DFT results

With B3PW91, we obtain for monoclinic Mg₂AlGa₃Te₈ in C2, #5 a calculated energy gap of 2.71 eV.
Calculations on tetragonal Hf₅W₄ in I4/mmm, #139 with r2SCAN meta-GGA yield a near-Fermi-level density of states (DOS, window half-width ≈ 0.4 eV) of 1.062 states/eV per atom.
Calculations on neutral Ar in an interstitial position in trigonal Na₂ZrF₆ (disodium hexafluorozirconate) in P-31m, #162 (27-atom cell, μi = μi(pure element)) with DFT-LDA (remark: doubtful: it includes the strain energy of another functional's geometry) yield a formation energy E_f of 1.22 eV.
Calculations on a neutral Nb monovacancy in trigonal Zr₂TaNbN₄ in P3m1, #156 (32-atom cell, μi = μi(pure element)) with SevenNet-l3i5 (machine-learned potential) yield a formation energy E_f of 2.75 eV.
With HSE06 hybrid DFT, we obtain for P substituting for B in AlB2-type MgB2 in P6/mmm (1 in 48) a near-Fermi-level density of states (DOS, window half-width ≈ 0.4 eV) of 0.174 states/eV per atom.
Calculations on Zn incorporated on the Cu sublattice in tetragonal CuHg₂GaTe₄ in I-4, #82 (site fraction 1/5) with SOGGA yield a calculated HOMO-LUMO gap of 0.000 eV.
With MACE-MPA-0 (machine-learned potential), we obtain for triclinic Co₄Cu₅AgAl₄ in P-1, #2 an E_form of -0.12 eV atom⁻¹.
Calculations on the (001) surface of PuSb in Fm-3m (9.2 Å film) with mTASK yield a workfunction of 3.54 eV.